Computed values

crystal & symmetry & functional & result \\
\hline
Ca2Ag4Zn3Al & P-4m2 & DFT (r2SCAN) & electric field gradient (EFG) V$_{zz}$ at calcium nuclei 1.07 ×10²¹ V/m²; EFG asymmetry parameter η at the Ca site 0.04; absolute value of eQV_zz/h at the calcium nucleus 1.06 MHz; highest pure quadrupole resonance frequency of calcium 0.226 MHz; electric field gradient (EFG) V$_{zz}$ at aluminum nuclei -1.55 ×10²¹ V/m²; EFG asymmetry parameter η at the Al site 0.00 \\
Cs$_{2}$NaPuF$_{6}$ & No. 225 & r²SCAN+U & electric field gradient (EFG) V$_{zz}$ at cesium nuclei 0.199 ×10²¹ V/m²; EFG asymmetry parameter η at the Cs site 0.00; absolute value of eQV_zz/h at the cesium nucleus 0.016 MHz; highest pure quadrupole resonance frequency of cesium 0.004 MHz; electric field gradient (EFG) V$_{zz}$ at sodium nuclei -0.113 ×10²¹ V/m²; EFG asymmetry parameter η at the Na site 0.00 \\
Cd$_{2}$PaNpO$_{8}$ & No. 65 & DFT (r2SCAN) & electric field gradient (EFG) V$_{zz}$ at cadmium nuclei 3.53 ×10²¹ V/m²; EFG asymmetry parameter η at the Cd site 0.11; electric field gradient (EFG) V$_{zz}$ at protactinium nuclei 65.9 ×10²¹ V/m²; EFG asymmetry parameter η at the Pa site 0.30; electric field gradient (EFG) V$_{zz}$ at neptunium nuclei -83.3 ×10²¹ V/m²; EFG asymmetry parameter η at the Np site 0.02 \\
CsVP$_{2}$O$_{7}$ & No. 14 & r²SCAN+U & electric field gradient (EFG) V$_{zz}$ at cesium nuclei -8.80 ×10²¹ V/m²; EFG asymmetry parameter η at the Cs site 0.89; absolute value of eQV_zz/h at the cesium nucleus 0.730 MHz; highest pure quadrupole resonance frequency of cesium 0.143 MHz; electric field gradient (EFG) V$_{zz}$ at vanadium nuclei -9.09 ×10²¹ V/m²; EFG asymmetry parameter η at the V site 0.09 \\
Y$_{2}$NiZn$_{7}$ & No. 115 & DFT (r2SCAN) & electric field gradient (EFG) V$_{zz}$ at yttrium nuclei 2.74 ×10²¹ V/m²; EFG asymmetry parameter η at the Y site 0.38; electric field gradient (EFG) V$_{zz}$ at nickel nuclei -2.46 ×10²¹ V/m²; EFG asymmetry parameter η at the Ni site 0.00; absolute value of eQV_zz/h at the nickel nucleus 9.63 MHz; highest pure quadrupole resonance frequency of nickel 4.82 MHz \\
Zr2WB6 & P6/mmm & DFT (r2SCAN) & electric field gradient (EFG) V$_{zz}$ at zirconium nuclei 3.89 ×10²¹ V/m²; EFG asymmetry parameter η at the Zr site 0.00; absolute value of eQV_zz/h at the zirconium nucleus 16.6 MHz; highest pure quadrupole resonance frequency of zirconium 4.97 MHz; electric field gradient (EFG) V$_{zz}$ at tungsten nuclei 5.16 ×10²¹ V/m²; EFG asymmetry parameter η at the W site 0.00 \\
KTl$_{2}$AlF$_{6}$ & No. 225 & DFT (r2SCAN) & electric field gradient (EFG) V$_{zz}$ at potassium nuclei 0.00 ×10²¹ V/m²; electric field gradient (EFG) V$_{zz}$ at thallium nuclei 0.00 ×10²¹ V/m²; electric field gradient (EFG) V$_{zz}$ at aluminum nuclei 0.00 ×10²¹ V/m²; electric field gradient (EFG) V$_{zz}$ at fluorine nuclei 4.75 ×10²¹ V/m²; EFG asymmetry parameter η at the F site 0.00 \\
SrAgAs & No. 194 & DFT (r2SCAN) & electric field gradient (EFG) V$_{zz}$ at strontium nuclei -0.12 ×10²¹ V/m²; EFG asymmetry parameter η at the Sr site 0.00; absolute value of eQV_zz/h at the strontium nucleus 0.888 MHz; highest pure quadrupole resonance frequency of strontium 0.148 MHz; electric field gradient (EFG) V$_{zz}$ at silver nuclei 19.2 ×10²¹ V/m²; EFG asymmetry parameter η at the Ag site 0.00 \\
Rh$_{4}$Zn$_{2}$InGa & No. 123 & DFT (r2SCAN) & electric field gradient (EFG) V$_{zz}$ at rhodium nuclei -0.61 ×10²¹ V/m²; EFG asymmetry parameter η at the Rh site 0.39; electric field gradient (EFG) V$_{zz}$ at indium nuclei -0.10 ×10²¹ V/m²; EFG asymmetry parameter η at the In site 0.00; absolute value of eQV_zz/h at the indium nucleus 1.78 MHz; highest pure quadrupole resonance frequency of indium 0.297 MHz \\
Sr$_{3}$Cu$_{2}$Sn$_{4}$ & No. 12 & DFT (r2SCAN) & electric field gradient (EFG) V$_{zz}$ at copper nuclei 3.43 ×10²¹ V/m²; EFG asymmetry parameter η at the Cu site 0.19; absolute value of eQV_zz/h at the copper nucleus 18.2 MHz; highest pure quadrupole resonance frequency of copper 9.17 MHz \\
Ba2CaCuSb2F14 & C2/c & r²SCAN+U & electric field gradient (EFG) V$_{zz}$ at antimony nuclei -19.5 ×10²¹ V/m²; EFG asymmetry parameter η at the Sb site 0.22; absolute value of eQV_zz/h at the antimony nucleus 256 MHz; highest pure quadrupole resonance frequency of antimony 76.1 MHz \\
BaAg$_{2}$SnF$_{8}$ & No. 10 & DFT (r2SCAN) & electric field gradient (EFG) V$_{zz}$ at tin nuclei 8.48 ×10²¹ V/m²; EFG asymmetry parameter η at the Sn site 0.22 \\
Mg2Pd4Au3 & C2/m & DFT (r2SCAN) & electric field gradient (EFG) V$_{zz}$ at magnesium nuclei -0.23 ×10²¹ V/m²; EFG asymmetry parameter η at the Mg site 0.85; absolute value of eQV_zz/h at the magnesium nucleus 1.09 MHz; highest pure quadrupole resonance frequency of magnesium 0.294 MHz \\
SrPd7Sn2P2 & C2/m & DFT (r2SCAN) & electric field gradient (EFG) V$_{zz}$ at strontium nuclei 5.71 ×10²¹ V/m²; EFG asymmetry parameter η at the Sr site 0.80; absolute value of eQV_zz/h at the strontium nucleus 42.1 MHz; highest pure quadrupole resonance frequency of strontium 6.64 MHz; electric field gradient (EFG) V$_{zz}$ at tin nuclei -15.2 ×10²¹ V/m²; EFG asymmetry parameter η at the Sn site 0.02 \\
Ba$_{2}$MgS$_{3}$ & No. 62 & r²SCAN+rVV10 & electric field gradient (EFG) V$_{zz}$ at magnesium nuclei -0.64 ×10²¹ V/m²; EFG asymmetry parameter η at the Mg site 0.70; absolute value of eQV_zz/h at the magnesium nucleus 3.07 MHz; highest pure quadrupole resonance frequency of magnesium 0.853 MHz \\
Mg$_{8}$Ir$_{2}$Cu & No. 12 & DFT (r2SCAN) & electric field gradient (EFG) V$_{zz}$ at copper nuclei 2.61 ×10²¹ V/m²; EFG asymmetry parameter η at the Cu site 0.82; absolute value of eQV_zz/h at the copper nucleus 13.9 MHz; highest pure quadrupole resonance frequency of copper 7.68 MHz \\
Y$_{3}$CoIn$_{3}$Ge$_{2}$ & No. 189 & DFT (r2SCAN) & electric field gradient (EFG) V$_{zz}$ at indium nuclei -13.6 ×10²¹ V/m²; EFG asymmetry parameter η at the In site 0.10; absolute value of eQV_zz/h at the indium nucleus 254 MHz; highest pure quadrupole resonance frequency of indium 42.3 MHz; electric field gradient (EFG) V$_{zz}$ at germanium nuclei -9.58 ×10²¹ V/m²; EFG asymmetry parameter η at the Ge site 0.00 \\
AgBSe2 & P-1 & r²SCAN+rVV10 & electric field gradient (EFG) V$_{zz}$ at silver nuclei 7.96 ×10²¹ V/m²; EFG asymmetry parameter η at the Ag site 0.54; electric field gradient (EFG) V$_{zz}$ at boron nuclei 1.94 ×10²¹ V/m²; EFG asymmetry parameter η at the B site 0.30; absolute value of eQV_zz/h at the boron nucleus 1.91 MHz; highest pure quadrupole resonance frequency of boron 0.968 MHz \\
PbBiO(AsO$_{4}$) & No. 12 & DFT (r2SCAN) & electric field gradient (EFG) V$_{zz}$ at lead nuclei -15.5 ×10²¹ V/m²; EFG asymmetry parameter η at the Pb site 0.11; electric field gradient (EFG) V$_{zz}$ at bismuth nuclei -69.0 ×10²¹ V/m²; EFG asymmetry parameter η at the Bi site 0.56; absolute value of eQV_zz/h at the bismuth nucleus 704 MHz; highest pure quadrupole resonance frequency of bismuth 114 MHz \\
Sc$_{4}$SbS$_{3}$ & No. 194 & DFT (r2SCAN) & electric field gradient (EFG) V$_{zz}$ at antimony nuclei -3.75 ×10²¹ V/m²; EFG asymmetry parameter η at the Sb site 0.00; absolute value of eQV_zz/h at the antimony nucleus 49.2 MHz; highest pure quadrupole resonance frequency of antimony 14.8 MHz \\
Rb$_{4}$ScPa$_{3}$Te$_{8}$ & No. 166 & r²SCAN+rVV10 & electric field gradient (EFG) V$_{zz}$ at scandium nuclei -0.53 ×10²¹ V/m²; EFG asymmetry parameter η at the Sc site 0.00; absolute value of eQV_zz/h at the scandium nucleus 2.83 MHz; highest pure quadrupole resonance frequency of scandium 0.607 MHz \\
La$_{2}$Sc$_{2}$As$_{2}$O & No. 139 & DFT (r2SCAN) & electric field gradient (EFG) V$_{zz}$ at lanthanum nuclei 4.51 ×10²¹ V/m²; EFG asymmetry parameter η at the La site 0.00; absolute value of eQV_zz/h at the lanthanum nucleus 22.5 MHz; highest pure quadrupole resonance frequency of lanthanum 4.81 MHz; electric field gradient (EFG) V$_{zz}$ at scandium nuclei -4.11 ×10²¹ V/m²; EFG asymmetry parameter η at the Sc site 0.20 \\
Y$_{2}$BC$_{2}$ & No. 139 & DFT (r2SCAN) & electric field gradient (EFG) V$_{zz}$ at yttrium nuclei 11.0 ×10²¹ V/m²; EFG asymmetry parameter η at the Y site 0.00; electric field gradient (EFG) V$_{zz}$ at boron nuclei -2.85 ×10²¹ V/m²; EFG asymmetry parameter η at the B site 0.00; absolute value of eQV_zz/h at the boron nucleus 2.80 MHz; highest pure quadrupole resonance frequency of boron 1.40 MHz \\
Rb$_{2}$KAlAs$_{2}$ & No. 72 & r²SCAN+rVV10 & electric field gradient (EFG) V$_{zz}$ at arsenic nuclei -10.0 ×10²¹ V/m²; EFG asymmetry parameter η at the As site 0.02; absolute value of eQV_zz/h at the arsenic nucleus 75.4 MHz; highest pure quadrupole resonance frequency of arsenic 37.7 MHz \\
RaMn2Sb2 & I4/mmm & r²SCAN+rVV10 & electric field gradient (EFG) V$_{zz}$ at radium nuclei -5.97 ×10²¹ V/m²; EFG asymmetry parameter η at the Ra site 0.00; electric field gradient (EFG) V$_{zz}$ at manganese nuclei 1.54 ×10²¹ V/m²; EFG asymmetry parameter η at the Mn site 0.00; absolute value of eQV_zz/h at the manganese nucleus 12.3 MHz; highest pure quadrupole resonance frequency of manganese 3.69 MHz \\
Ag$_{2}$F$_{3}$ & No. 167 & DFT (r2SCAN) & electric field gradient (EFG) V$_{zz}$ at silver nuclei -1.36 ×10²¹ V/m²; EFG asymmetry parameter η at the Ag site 0.00; electric field gradient (EFG) V$_{zz}$ at fluorine nuclei -7.06 ×10²¹ V/m²; EFG asymmetry parameter η at the F site 0.85 \\
Na$_{3}$YIn$_{2}$O$_{6}$ & No. 12 & DFT (r2SCAN) & electric field gradient (EFG) V$_{zz}$ at yttrium nuclei 6.75 ×10²¹ V/m²; EFG asymmetry parameter η at the Y site 0.07; electric field gradient (EFG) V$_{zz}$ at indium nuclei 3.89 ×10²¹ V/m²; EFG asymmetry parameter η at the In site 0.08; absolute value of eQV_zz/h at the indium nucleus 72.6 MHz; highest pure quadrupole resonance frequency of indium 12.1 MHz \\
CsAcMgS$_{3}$ & No. 11 & r²SCAN+rVV10 & electric field gradient (EFG) V$_{zz}$ at cesium nuclei -4.08 ×10²¹ V/m²; EFG asymmetry parameter η at the Cs site 0.21; absolute value of eQV_zz/h at the cesium nucleus 0.338 MHz; highest pure quadrupole resonance frequency of cesium 0.072 MHz; electric field gradient (EFG) V$_{zz}$ at magnesium nuclei 1.32 ×10²¹ V/m²; EFG asymmetry parameter η at the Mg site 0.99 \\
ThCd$_{2}$Sn & No. 123 & DFT (r2SCAN) & electric field gradient (EFG) V$_{zz}$ at thorium nuclei 8.60 ×10²¹ V/m²; EFG asymmetry parameter η at the Th site 0.00; absolute value of eQV_zz/h at the thorium nucleus 647 MHz; highest pure quadrupole resonance frequency of thorium 194 MHz; electric field gradient (EFG) V$_{zz}$ at cadmium nuclei 6.70 ×10²¹ V/m²; EFG asymmetry parameter η at the Cd site 0.49 \\
K$_{2}$Tl$_{2}$CdF$_{6}$ & No. 12 & DFT (r2SCAN) & electric field gradient (EFG) V$_{zz}$ at cadmium nuclei 3.20 ×10²¹ V/m²; EFG asymmetry parameter η at the Cd site 0.95 \\
Ba$_{2}$SbAs$_{2}$ & No. 127 & r²SCAN+rVV10 & electric field gradient (EFG) V$_{zz}$ at barium nuclei 5.34 ×10²¹ V/m²; EFG asymmetry parameter η at the Ba site 0.58; absolute value of eQV_zz/h at the barium nucleus 30.5 MHz; highest pure quadrupole resonance frequency of barium 16.1 MHz; electric field gradient (EFG) V$_{zz}$ at antimony nuclei -47.4 ×10²¹ V/m²; EFG asymmetry parameter η at the Sb site 0.00 \\
SrCu$_{4}$TiO(PO$_{4}$)$_{4}$ & No. 90 & r²SCAN+U & electric field gradient (EFG) V$_{zz}$ at phosphorus nuclei 1.78 ×10²¹ V/m²; EFG asymmetry parameter η at the P site 0.64 \\